Relaxed structures from a DFT study of interstitial N near the interface of SiO2 on Si3N4

They can include metastable forms and reference structures, such as a clean host or a free molecule. Learned potentials proposed many of the starting structures, and made any amorphous part.

A periodic cell (H11N82O75Si97, charge -2, net moment 1 μB), relaxed in r2SCAN:
265
Lattice="11.3 0 0 0 11.3 0 0.0291 0.0511 25.4063" pbc="T T T"
O 6.309 10.144 0.118
Si 6.872 8.621 0.237
N 1.797 6.471 0.336
Si 3.218 9.731 0.288
O 10.502 10.593 0.317
O 8.97 5.941 0.38
N 10.722 7.865 0.425
Si 9.642 2.26 0.689
O 4.987 5.934 0.802
N 4.192 8.372 0.806
O 11.103 2.946 0.916
N 1.677 9.271 0.854
Si 1.165 2.007 1.058
Si 6.119 4.813 1.106
N 3.788 11.151 1.056
N 8.322 3.115 1.292
Si 3.481 3.829 1.323
Si 5.52 10.925 1.261
Si 10.011 6.625 1.418
N 6.279 1.055 1.592
O 2.571 2.53 1.662
N 5.091 3.522 1.728
N 9.267 0.874 1.82
N 6.636 7.967 1.822
Si 10.625 11.131 1.886
N 11.206 5.508 1.99
Si 1.529 6.135 1.961
Si 7.785 1.611 2.071
N 0.684 0.88 2.211
N 2.713 4.96 2.323
N 7.115 5.291 2.441
Si 5.041 8.425 2.373
Si 1.316 9.196 2.563
Si 5.529 2.162 2.72
Si 8.05 3.904 2.814
N 10.991 9.767 2.837
N 5.22 10.069 2.775
N 9.164 7.122 2.899
Si 3.767 11.031 2.865
Si 7.409 6.938 2.962
H 10.279 9.055 2.962
N 1.491 7.547 3.061
N 7.084 2.553 3.405
Si 10.993 4.619 3.456
H 3.636 6.909 3.488
N 2.399 10.191 3.479
N 4.318 1.27 3.608
N 0.892 3.426 3.732
N 9.508 3.849 3.736
N 4.428 7.499 3.69
Si 0.722 1.693 3.837
Si 2.396 4.247 3.851
H 9.742 1.874 4.132
N 10.48 1.26 4.437
Si 9.681 6.724 4.542
N 11.186 6.001 4.626
N 6.851 7.396 4.578
N 2.446 5.679 4.717
Si 1.37 6.928 4.728
N 1.987 1.142 4.881
N 3.458 3.53 4.974
Si 3.55 1.867 5.101
N 8.456 5.558 5.104
Si 1.928 10.712 5.09
H 7.451 2.44 5.24
Si 5.27 7.221 5.171
Si 9.055 4.026 5.473
N 0.366 10.39 5.645
Si 10.32 0.294 5.79
N 9.298 7.779 5.844
Si 7.815 6.855 5.927
N 8.126 2.693 5.967
Si 3.34 4.997 5.957
N 4.903 5.669 6.008
N 1.884 7.709 6.201
N 3.14 10.138 6.177
H 5.631 10.713 6.217
N 8.962 10.667 6.281
H 10.864 5.025 6.41
N 4.241 1.533 6.64
N 5.106 8.287 6.556
N 10.191 4.315 6.668
Si 3.393 8.535 6.798
Si 9.339 9.079 6.909
Si 4.394 11.117 6.883
N 10.8 0.839 7.298
N 2.308 5.172 7.351
Si 5.837 5.264 7.43
N 7.035 6.559 7.394
Si 0.412 10.629 7.366
Si 7.54 2.466 7.575
N 6.129 3.546 7.611
Si 1.852 6.792 7.738
N 7.748 9.152 7.762
Si 8.064 10.897 7.799
N 6.861 0.846 7.878
Si 6.37 8.145 7.875
N 10.809 9.274 7.928
N 1.698 0.18 8.109
Si 4.735 2.554 8.058
N 0.646 3.135 8.208
Si 10.303 3.753 8.25
N 3.201 7.68 8.308
Si 0.589 1.466 8.433
N 8.987 2.674 8.53
Si 1.998 4.046 8.611
N 4.332 10.783 8.581
N 4.942 5.542 8.839
N 3.335 3.107 8.851
N 0.593 6.949 8.912
Si 5.724 0.352 9.199
N 8.931 11.167 9.241
Si 0.284 8.614 9.3
Si 4.326 7.01 9.443
Si 2.697 10.936 9.39
N 5.644 8.139 9.468
N 5.197 1.87 9.636
H 5.266 4.95 9.595
N 10.236 4.853 9.567
Si 9.476 1.463 9.706
N 1.739 9.527 9.846
N 11.172 1.299 9.976
N 1.72 4.84 10.122
H 9.491 4.638 10.218
Si 0.254 5.742 10.178
N 6.502 10.647 10.294
Si 3.655 2.246 10.377
N 2.681 0.877 10.564
Si 8.084 11.219 10.746
Si 5.871 9.154 10.847
N 10.906 8.716 10.867
N 3.859 6.493 11.023
H 8.8 7.084 10.979
N 8.504 1.557 11.074
Si 2.917 5.011 11.324
Si 0.696 1.147 11.507
Si 1.158 9.311 11.455
N 3.657 3.473 11.669
Si 9.963 7.574 11.732
N 11.156 6.274 11.8
N 4.448 9.168 11.887
O 7.004 8.727 11.954
N 0.901 10.767 12.246
Si 3.732 7.65 12.299
N 8.64 10.753 12.308
N 2.016 8.056 12.396
N 10.69 1.781 12.549
O 2.205 5.436 12.74
Si 9.029 1.161 12.775
Si 1.13 6.647 12.902
O 5.53 4.676 13.013
Si 7.364 9.953 13.018
N 6.008 11.061 13.026
Si 4.379 3.518 13.276
N 9.58 8.158 13.302
Si 4.552 10.237 13.297
O 7.658 1.938 13.439
H 10.059 9.043 13.466
O 3.223 11.104 13.512
O 5.059 2.14 13.695
N 4.618 7.053 13.758
Si 1.64 10.835 13.757
Si 6.338 1.195 13.917
Si 5.953 5.938 13.932
O 7.417 6.708 13.898
Si 0.043 1.975 14.071
O 9.448 0.619 14.451
O 0.885 3.307 14.453
O 0.786 6.916 14.482
Si 8.361 7.936 14.486
O 1.033 0.763 14.564
O 3.42 3.819 14.609
N 7.484 9.404 14.651
O 1.379 9.524 14.675
N 4.793 9.563 14.908
N 9.957 1.878 15.047
Si 4.455 7.942 15.235
O 6.341 0.547 15.444
O 6.127 5.186 15.374
Si 1.447 8.096 15.402
Si 2.117 3.395 15.498
Si 6.243 10.214 15.614
O 2.965 7.696 15.791
O 9.056 7.772 15.944
O 2.344 1.983 16.33
O 5.525 7.426 16.38
O 1.545 4.492 16.609
Si 10.114 1.867 16.712
Si 6.255 6.014 16.744
O 10.441 5.842 16.862
O 0.748 8.275 16.854
O 10.483 3.351 17.211
Si 9.231 6.832 17.232
O 11.314 0.965 17.337
O 8.685 1.419 17.281
O 6.151 10.014 17.253
Si 1.618 0.936 17.382
Si 0.102 4.651 17.369
O 7.747 6.16 17.38
O 1.934 10.607 17.47
O 5.416 5.159 17.798
Si 1.179 9.281 18.056
O 4.645 2.784 18.367
Si 7.918 1.785 18.621
O 7.239 3.261 18.594
Si 5.799 10.776 18.635
Si 5.757 3.907 18.737
O 9.604 7.56 18.657
O 11.075 9.736 18.744
O 4.331 0.146 18.777
O 2.211 1.553 18.778
O 6.759 0.73 18.867
O 0.325 4.925 18.941
Si 3.784 1.635 19.126
O 2.054 8.401 19.154
Si 9.951 8.883 19.533
O 8.986 1.566 19.812
O 8.547 9.64 19.789
O 6.003 9.818 19.949
O 5.688 4.585 20.205
O 3.791 6.549 20.19
Si 2.448 7.454 20.425
Si 0.643 4.928 20.504
O 3.902 2.126 20.668
O 1.78 3.798 20.735
O 1.247 6.415 20.84
Si 7.342 9.843 20.866
O 10.579 8.756 21.046
Si 4.79 5.606 21.077
Si 8.917 0.991 21.314
O 10.599 4.533 21.377
Si 3.092 3.244 21.5
O 10.209 0.073 21.642
O 7.627 11.306 21.563
O 2.823 8.422 21.688
O 3.925 4.558 21.974
O 5.753 6.53 21.972
O 7.268 8.682 22.002
Si 10.819 9.96 22.133
O 8.909 2.381 22.159
O 1.101 10.261 22.365
Si 10.01 3.523 22.534
O 2.642 2.444 22.807
Si 6.793 7.38 22.865
Si 2.166 9.186 22.942
O 11.266 2.647 23.032
O 8.066 6.444 23.264
O 10.123 9.448 23.496
Si 1.397 2.914 23.69
O 9.335 4.314 23.779
O 1.437 4.598 23.76
O 1.257 8.127 23.776
O 3.673 6.541 24.001
O 3.215 9.8 24.034
N 6.109 7.775 24.388
Si 8.312 5.363 24.464
Si 2.536 5.494 24.576
H 9.534 1.812 24.731
O 1.518 1.847 24.906
O 6.899 4.766 25.035
Si 4.697 7.167 25.134
Si 9.963 9.268 25.089
O 3.365 4.232 25.176
O 8.443 8.882 25.344
Si 1.074 7.987 25.374

A periodic cell (H11N82O75Si97, charge -3), relaxed in r2SCAN:
265
Lattice="11.3 0 0 0 11.3 0 0.0291 0.0511 25.4063" pbc="T T T"
O 6.313 10.162 0.14
Si 6.879 8.64 0.243
N 1.801 6.48 0.339
Si 3.215 9.744 0.304
O 10.515 10.6 0.301
O 9.016 5.902 0.352
N 10.724 7.871 0.409
Si 9.626 2.266 0.669
O 5.008 5.945 0.785
N 4.192 8.382 0.813
O 11.08 2.955 0.919
N 1.677 9.276 0.869
Si 1.152 2.024 1.034
Si 6.136 4.817 1.073
N 3.781 11.16 1.081
N 8.305 3.115 1.287
Si 3.483 3.84 1.31
Si 5.512 10.928 1.281
Si 10.016 6.624 1.403
N 6.269 1.058 1.607
O 2.562 2.543 1.636
N 5.095 3.529 1.712
N 9.256 0.873 1.796
N 6.636 7.98 1.827
Si 10.623 11.137 1.867
N 11.208 5.511 1.995
Si 1.53 6.138 1.961
Si 7.778 1.614 2.071
N 0.68 0.889 2.193
N 2.715 4.962 2.325
N 7.119 5.297 2.421
Si 5.037 8.428 2.378
Si 1.308 9.197 2.569
Si 5.519 2.174 2.722
Si 8.044 3.908 2.808
N 10.982 9.775 2.827
N 5.212 10.07 2.795
N 9.159 7.12 2.89
Si 3.758 11.034 2.883
Si 7.402 6.938 2.958
H 10.267 9.065 2.952
N 1.48 7.547 3.069
N 7.077 2.562 3.405
Si 10.984 4.619 3.458
H 3.615 6.917 3.481
N 2.388 10.189 3.492
N 4.308 1.28 3.62
N 0.882 3.422 3.728
N 9.497 3.846 3.738
N 4.416 7.494 3.688
Si 0.709 1.686 3.827
Si 2.388 4.243 3.849
H 9.732 1.878 4.114
N 10.46 1.248 4.416
Si 9.664 6.726 4.54
N 11.168 5.998 4.633
N 6.83 7.388 4.577
N 2.43 5.673 4.719
Si 1.353 6.923 4.734
N 1.966 1.133 4.885
N 3.436 3.523 4.984
Si 3.528 1.86 5.117
N 8.439 5.558 5.097
Si 1.903 10.702 5.1
Si 5.249 7.208 5.173
H 7.405 2.456 5.251
Si 9.028 4.024 5.474
N 0.334 10.374 5.637
Si 10.282 0.282 5.771
N 9.272 7.781 5.843
Si 7.793 6.849 5.927
N 8.079 2.705 5.978
Si 3.313 4.989 5.966
N 4.883 5.652 6.009
N 1.859 7.698 6.21
N 3.105 10.127 6.202
N 8.915 10.672 6.288
H 10.83 5.024 6.421
H 5.571 10.681 6.368
N 5.076 8.267 6.561
N 4.192 1.527 6.67
N 10.156 4.312 6.674
Si 3.365 8.517 6.812
Si 9.296 9.083 6.912
Si 4.311 11.12 6.96
N 10.772 0.84 7.263
N 2.275 5.162 7.354
Si 5.809 5.251 7.438
N 7.012 6.545 7.393
Si 0.372 10.623 7.36
Si 7.5 2.458 7.592
N 6.087 3.528 7.646
Si 1.821 6.784 7.753
N 7.71 9.145 7.761
Si 8.011 10.893 7.823
N 6.806 0.851 7.916
Si 6.34 8.127 7.888
N 10.764 9.278 7.934
N 1.666 0.179 8.095
Si 4.688 2.541 8.104
N 0.602 3.132 8.223
Si 10.261 3.752 8.26
N 3.171 7.668 8.322
Si 0.55 1.462 8.401
N 8.96 2.657 8.53
Si 1.957 4.047 8.625
N 4.24 10.817 8.671
N 4.913 5.536 8.839
N 3.278 3.089 8.871
N 0.551 6.943 8.912
Si 5.677 0.353 9.257
Si 0.232 8.607 9.309
N 8.873 11.162 9.259
Si 2.598 10.951 9.43
Si 4.299 6.998 9.465
N 5.614 8.137 9.476
N 10.198 4.85 9.572
H 5.228 4.942 9.598
Si 9.453 1.442 9.707
N 5.105 1.851 9.696
N 11.144 1.2 9.922
N 1.685 9.528 9.85
N 1.694 4.843 10.125
H 9.478 4.611 10.243
Si 0.222 5.731 10.193
N 6.476 10.646 10.32
Si 3.567 2.277 10.436
N 2.458 0.954 10.627
Si 8.065 11.238 10.801
N 10.881 8.684 10.882
Si 5.846 9.145 10.876
N 3.856 6.451 11.032
H 8.775 7.06 10.967
N 8.541 1.573 11.103
Si 2.895 4.977 11.35
Si 0.667 0.927 11.425
Si 1.158 9.225 11.476
N 3.6 3.448 11.705
Si 9.93 7.537 11.742
N 11.115 6.237 11.81
O 7.004 8.716 11.947
N 4.414 9.135 11.898
Si 3.726 7.597 12.319
N 1.993 7.959 12.348
N 0.967 10.678 12.275
N 8.645 10.757 12.338
N 10.909 1.726 12.467
O 2.167 5.384 12.746
Si 9.12 1.192 12.817
Si 1.1 6.585 12.918
Si 7.371 9.932 13.034
N 5.987 11.007 13.04
O 5.446 4.594 13.056
N 9.552 8.109 13.306
Si 4.521 10.205 13.327
O 7.628 1.863 13.422
Si 4.243 3.466 13.414
H 10.026 8.992 13.487
O 3.206 11.1 13.539
O 5.006 2.081 13.708
N 4.607 7.004 13.757
Si 6.303 1.164 13.92
O 1.534 2.531 13.864
Si 5.918 5.848 13.948
O 7.38 6.644 13.874
Si 1.644 10.726 13.855
Si 11.291 1.741 14.183
O 9.713 1.056 14.354
O 0.794 6.828 14.501
Si 8.333 7.853 14.49
O 1.613 9.301 14.624
O 3.358 3.83 14.719
N 7.487 9.345 14.651
O 0.775 0.345 14.78
N 4.768 9.496 14.907
Si 4.466 7.869 15.25
O 6.34 0.48 15.44
Si 1.831 3.145 15.38
O 6.147 5.119 15.396
N 11.225 2.822 15.53
Si 1.523 7.943 15.451
Si 6.228 10.147 15.594
O 3.024 7.521 15.881
O 9.07 7.643 15.922
O 5.603 7.389 16.338
O 2.382 1.837 16.356
O 1.597 4.461 16.532
Si 6.285 5.969 16.75
Si 10.546 2.232 16.925
O 10.433 5.678 16.912
O 0.794 8.193 16.875
O 8.941 1.935 17.064
Si 9.265 6.72 17.232
O 6.13 9.895 17.213
Si 1.66 0.855 17.421
O 7.77 6.085 17.398
O 0.052 0.921 17.491
Si 0.312 4.699 17.491
O 1.99 10.519 17.51
O 5.434 5.191 17.847
O 10.867 3.378 18.065
Si 1.222 9.211 18.074
O 7.019 0.67 18.438
Si 8.079 1.865 18.398
O 4.658 2.836 18.387
Si 5.927 10.816 18.521
O 7.256 3.254 18.622
O 9.62 7.497 18.648
O 4.5 0.227 18.742
O 11.109 9.658 18.742
O 2.274 1.453 18.837
Si 5.791 3.922 18.756
O 0.718 5.416 18.923
Si 3.835 1.651 19.117
O 2.084 8.363 19.207
Si 9.986 8.813 19.521
O 9.073 1.493 19.633
O 8.598 9.589 19.791
O 6.087 9.918 19.886
O 5.75 4.594 20.237
O 3.868 6.582 20.232
Si 0.782 5.059 20.483
Si 2.529 7.482 20.495
O 3.958 2.136 20.677
O 1.842 3.843 20.694
Si 7.39 9.884 20.829
Si 4.845 5.608 21.098
O 1.389 6.464 21.09
O 10.607 8.723 21.051
Si 8.992 1.017 21.157
O 10.685 4.608 21.271
O 7.686 0.067 21.473
Si 3.131 3.26 21.474
O 10.246 0.074 21.581
O 2.93 8.505 21.718
O 8.982 2.441 21.954
O 3.968 4.564 21.992
O 5.803 6.53 22.007
O 7.247 8.754 22.002
Si 10.833 9.961 22.097
Si 10.048 3.588 22.392
O 1.11 10.272 22.365
O 2.643 2.474 22.786
Si 6.813 7.438 22.863
Si 2.196 9.226 22.946
O 11.265 2.704 22.976
O 8.108 6.541 23.284
O 10.125 9.473 23.476
Si 1.39 2.946 23.649
O 9.314 4.346 23.643
O 1.437 4.624 23.762
O 1.292 8.157 23.782
O 3.678 6.568 24.001
O 3.219 9.853 24.061
Si 8.34 5.385 24.411
N 6.115 7.811 24.391
Si 2.543 5.514 24.563
H 9.521 1.848 24.7
O 1.486 1.881 24.878
O 6.926 4.788 25.003
Si 4.708 7.187 25.127
Si 9.97 9.279 25.064
O 3.377 4.258 25.168
Si 1.082 7.998 25.37
O 8.451 8.903 25.357

A periodic cell (H11N82O75Si97, net moment 1 μB), relaxed in r2SCAN:
265
Lattice="11.3 0 0 0 11.3 0 0.0291 0.0511 25.4063" pbc="T T T"
O 6.321 10.169 0.13
Si 6.889 8.649 0.237
N 1.808 6.488 0.315
Si 3.224 9.761 0.297
O 10.521 10.609 0.303
O 9.01 5.912 0.364
N 10.733 7.878 0.393
Si 9.633 2.262 0.666
O 4.998 5.955 0.787
N 4.2 8.394 0.798
O 11.092 2.95 0.906
N 1.685 9.285 0.855
Si 1.163 2.021 1.044
Si 6.128 4.827 1.074
N 3.789 11.173 1.077
N 8.31 3.114 1.273
Si 3.488 3.84 1.3
Si 5.522 10.935 1.272
Si 10.028 6.633 1.392
N 6.275 1.064 1.603
O 2.569 2.548 1.651
N 5.097 3.534 1.711
N 9.268 0.879 1.811
N 6.646 7.987 1.821
Si 1.539 6.143 1.936
Si 10.627 11.137 1.868
N 11.219 5.515 1.977
Si 7.784 1.614 2.064
N 0.683 0.892 2.206
N 2.723 4.971 2.31
N 7.12 5.3 2.419
Si 5.044 8.435 2.362
Si 1.312 9.2 2.551
Si 5.528 2.179 2.713
Si 8.047 3.909 2.787
N 10.988 9.776 2.83
N 5.219 10.074 2.788
Si 7.411 6.94 2.939
N 9.169 7.113 2.891
H 10.275 9.061 2.939
Si 3.767 11.035 2.867
N 1.485 7.55 3.052
N 7.085 2.567 3.404
Si 10.995 4.615 3.429
H 3.638 6.902 3.458
N 2.393 10.192 3.479
N 4.314 1.28 3.613
N 0.893 3.426 3.721
N 9.508 3.841 3.713
N 4.423 7.497 3.676
Si 0.716 1.695 3.82
Si 2.397 4.247 3.825
H 9.724 1.835 4.072
N 10.472 1.269 4.438
Si 9.673 6.704 4.527
N 11.179 5.986 4.625
N 6.847 7.369 4.575
N 2.442 5.677 4.704
Si 1.356 6.919 4.7
N 1.967 1.137 4.893
N 3.444 3.523 4.972
Si 3.533 1.861 5.087
N 8.46 5.527 5.116
Si 5.262 7.202 5.146
Si 1.909 10.706 5.07
H 7.429 2.426 5.231
Si 9.054 3.986 5.44
N 0.34 10.378 5.631
Si 10.29 0.282 5.763
N 9.278 7.758 5.839
Si 3.323 4.985 5.937
Si 7.802 6.819 5.917
N 8.105 2.668 5.965
N 4.888 5.653 6.006
N 1.858 7.694 6.193
N 3.112 10.119 6.18
H 5.622 10.688 6.234
N 8.931 10.658 6.286
H 10.891 4.931 6.371
N 4.216 1.514 6.647
N 10.207 4.23 6.635
N 5.083 8.263 6.551
Si 3.368 8.505 6.775
Si 9.299 9.056 6.886
Si 4.369 11.096 6.86
N 10.759 0.81 7.293
N 2.279 5.149 7.335
Si 0.378 10.599 7.336
Si 5.819 5.245 7.416
N 7.022 6.535 7.395
Si 7.519 2.443 7.563
N 6.109 3.518 7.632
Si 1.82 6.774 7.715
N 7.72 9.135 7.772
Si 8.032 10.867 7.793
N 6.838 0.823 7.902
Si 6.342 8.115 7.856
N 10.76 9.271 7.925
Si 4.708 2.531 8.048
N 1.671 0.148 8.087
Si 10.282 3.721 8.229
N 0.622 3.101 8.257
N 3.165 7.661 8.305
Si 0.562 1.435 8.387
N 8.973 2.629 8.544
Si 1.975 4.039 8.598
N 4.304 10.76 8.581
N 4.916 5.513 8.828
N 3.299 3.077 8.857
N 0.55 6.939 8.891
Si 5.694 0.329 9.195
Si 0.225 8.585 9.273
Si 2.686 10.851 9.314
N 8.876 11.147 9.282
Si 4.29 6.976 9.425
N 10.222 4.812 9.547
N 5.608 8.114 9.458
H 5.267 4.941 9.587
Si 9.48 1.419 9.695
N 5.143 1.831 9.653
N 1.694 9.506 9.842
N 11.165 1.164 9.966
H 9.369 4.785 10.084
N 1.708 4.866 10.085
Si 0.226 5.724 10.149
N 6.447 10.635 10.324
Si 3.619 2.249 10.366
N 2.624 0.822 10.537
Si 5.812 9.114 10.834
Si 8.028 11.178 10.756
H 8.755 7.044 10.908
N 10.855 8.688 10.856
N 3.837 6.439 11.014
N 8.515 1.579 11.095
Si 1 0.885 11.229
Si 2.874 4.976 11.312
Si 1.114 9.233 11.437
N 3.56 3.401 11.692
Si 9.903 7.523 11.694
N 11.109 6.244 11.775
N 0.974 2.495 11.873
N 4.383 9.099 11.874
O 6.948 8.703 11.95
N 0.848 10.735 12.208
Si 3.682 7.572 12.294
N 1.963 8.022 12.405
N 8.471 10.801 12.395
Si 8.618 1.203 12.735
O 2.17 5.421 12.732
Si 1.066 6.605 12.896
O 0.582 3.061 13.028
Si 7.235 9.886 13.062
N 5.868 10.998 13.06
O 5.252 4.528 13.201
N 9.45 8.091 13.247
Si 4.442 10.126 13.3
Si 4.063 3.399 13.392
H 10.037 8.87 13.533
O 3.115 11.003 13.505
O 9.897 1.505 13.641
O 7.406 1.836 13.613
N 4.534 6.977 13.757
Si 1.54 10.772 13.756
O 4.781 2.037 13.86
O 7.295 6.594 13.865
Si 6.05 1.083 14.039
Si 5.823 5.825 13.993
Si 11.288 2.029 14.177
O 0.976 0.794 14.445
O 0.669 6.891 14.461
Si 8.268 7.799 14.461
O 2.888 3.582 14.589
N 7.398 9.296 14.669
O 1.174 9.504 14.687
N 4.684 9.468 14.896
Si 4.351 7.853 15.23
O 6.068 5.12 15.443
Si 1.328 8.053 15.412
O 6.196 0.404 15.517
N 0.095 2.906 15.593
Si 6.128 10.056 15.648
O 2.849 7.647 15.739
Si 1.861 3.25 15.843
O 9.07 7.585 15.858
O 5.43 7.365 16.36
O 2.397 1.848 16.525
O 1.636 4.541 16.844
Si 6.199 5.992 16.793
O 0.714 8.198 16.9
O 9.028 1.998 17.018
Si 10.625 2.282 17.033
O 10.378 5.663 17.003
Si 9.209 6.759 17.247
O 6.056 9.809 17.252
O 7.695 6.165 17.395
O 0.098 0.924 17.46
O 1.996 10.477 17.549
Si 1.703 0.792 17.594
Si 0.266 4.829 17.73
O 5.376 5.183 17.876
Si 1.207 9.161 18.133
O 10.94 3.396 18.156
O 7.079 0.611 18.277
Si 8.082 1.853 18.348
O 4.604 2.848 18.407
O 7.218 3.22 18.525
Si 5.95 10.801 18.534
O 9.587 7.561 18.617
O 4.543 0.259 18.747
Si 5.769 3.913 18.777
O 11.115 9.681 18.771
O 2.289 1.393 18.981
O 0.605 5.544 19.12
Si 3.871 1.649 19.212
O 2.079 8.303 19.222
Si 9.97 8.845 19.549
O 9.066 1.5 19.581
O 8.589 9.629 19.786
O 6.102 9.954 19.912
O 5.786 4.578 20.248
O 3.9 6.575 20.248
Si 2.587 7.495 20.558
O 4.019 2.16 20.737
O 1.894 3.892 20.701
Si 0.816 5.114 20.669
Si 7.405 9.91 20.865
Si 9.013 1.037 21.134
Si 4.891 5.611 21.122
O 10.596 8.722 21.058
O 1.47 6.5 21.231
O 10.722 4.644 21.394
O 7.695 0.112 21.456
O 10.262 0.077 21.52
Si 3.163 3.284 21.526
O 2.992 8.572 21.712
O 9.016 2.467 21.901
O 4.019 4.573 22.024
O 5.859 6.549 21.985
O 7.283 8.773 22.018
Si 10.847 9.978 22.097
O 1.126 10.287 22.323
Si 10.058 3.58 22.463
O 2.639 2.467 22.79
Si 6.851 7.446 22.879
Si 2.22 9.267 22.945
O 11.268 2.676 23.017
O 8.138 6.535 23.287
O 10.137 9.512 23.471
Si 1.4 2.934 23.679
O 9.296 4.312 23.695
O 1.451 4.618 23.74
O 1.313 8.189 23.763
O 3.692 6.568 23.983
O 3.232 9.897 24.055
Si 8.334 5.386 24.432
N 6.129 7.811 24.388
Si 2.554 5.517 24.55
H 9.526 1.818 24.706
O 1.518 1.865 24.893
O 6.914 4.801 25.005
Si 4.714 7.192 25.119
Si 9.977 9.292 25.06
O 3.375 4.252 25.156
O 8.46 8.907 25.338
Si 1.093 8.01 25.35
